Computed values

Compound & Space group & System & Theory & Remark & Result & experimental value \\
\hline
CdO$_2$Sn & #25 & pressurized to 8 GPa & rVV10 & - & directional harmonic mean hole mass ⟨1/m$_h$*⟩⁻¹ 0.327 m₀ & - \\
ordered Sc$_{0.25}$Ga$_{0.25}$Al$_{0.5}$N & #12 & - & TASK & - & directional harmonic mean hole mass ⟨1/m$_h$*⟩⁻¹ 0.545 m₀ & - \\
InLaS$_2$ & #166 & pressurized to 1.5 GPa & r²SCAN & - & directional harmonic mean hole mass ⟨1/m$_h$*⟩⁻¹ 0.371 m₀ & - \\
Rb3KZn2Pb2 & Pm & -0.75% biaxial strain in the (001) plane & GLLB-SC & - & directional harmonic mean hole mass ⟨1/m$_h$*⟩⁻¹ 1.388 m₀ & - \\
CSe2 & R-3m & - & rVV10 & - & directional harmonic mean hole mass ⟨1/m$_h$*⟩⁻¹ 0.638 m₀; elastic modulus C$_{11}$ 12.83 GPa; elastic modulus C$_{12}$ 9.52 GPa; elastic modulus C$_{13}$ 1.50 GPa; elastic modulus C$_{33}$ 34.65 GPa & - \\
3R-GaSe & - & ε_[11$\bar{2}$0] = +1.5%, uniaxial & rev-vdW-DF2 & - & directional harmonic mean hole mass ⟨1/m$_h$*⟩⁻¹ 0.163 m₀; strain energy per atom 1.293 meV per atom; tension-positive uniaxial stress 1.163 GPa & GaSe (phase not stated): hole mass = 0.5 m_e (density-of-states, approximate value, p-type, Hall constant) \\
ordered Rb$_{0.5}$K$_{0.5}$CuC$_2$ & #115 & - & HSE & doubtful & directional harmonic mean hole mass ⟨1/m$_h$*⟩⁻¹ 1.274 m₀ & - \\
RaAgSF & P4/nmm & - & WC & - & directional harmonic mean hole mass ⟨1/m$_h$*⟩⁻¹ 0.673 m₀ & - \\
HfTiNi2Si2 & R3m & -1% biaxial strain in the (0001) plane & r²SCAN & - & directional harmonic mean hole mass ⟨1/m$_h$*⟩⁻¹ 0.806 m₀; strain energy per atom 3.395 meV per atom; average in-plane stress (tensile positive) -3.481 GPa & - \\
ordered Cs$_2$Zn$_{0.5}$Cd$_{0.5}$SbH & #6 & ε_[001] = -0.5%, uniaxial & GGA-PBEsol & doubtful & directional harmonic mean hole mass ⟨1/m$_h$*⟩⁻¹ 0.392 m₀ & - \\
Al$_5$As$_3$Ga$_2$P$_4$ & #160 & (10$\bar{1}$0) biaxial strain, ε = +0.5% & r²SCAN & - & directional harmonic mean hole mass ⟨1/m$_h$*⟩⁻¹ 0.312 m₀; strain energy per atom 0.557 meV per atom; average in-plane stress (tensile positive) 0.859 GPa & - \\
AlInSe$_6$Zn$_3$ & #146 & - & GGA-PBEsol & - & directional harmonic mean hole mass ⟨1/m$_h$*⟩⁻¹ 0.501 m₀ & - \\